Simulation summary

Q: What does PBEsol on HSE06 geometries give for a molybdenum atom occupying a tin lattice site in rutile tin dioxide (charge 0, spin 1, about C2h symmetry, nucleus: Sn with 6 O at 2.06 to 2.08 Å, 3.2 Å from the atom with the most spin, mean of 2 alike) (remark: not a gapped ground state in this method; the isotropic part lacks core polarization)?
A: The isotropic component of the tin-119 hyperfine tensor is -619 MHz and the axial component b of the tin-119 hyperfine tensor (A∥ = A_iso + 2b) is -5.61 MHz.